Simulation summary

RbLi(BH4)2 (space group Cmc21), electrons / HSE06+SOC / Seebeck coefficient S at room temperature and doping concentration 1e+18 cm⁻³: -444 μV K⁻¹ / Seebeck coefficient S at room temperature and doping concentration 1e+19 cm⁻³: -250 μV K⁻¹ / Seebeck coefficient S at room temperature and doping concentration 1e+20 cm⁻³: -89 μV K⁻¹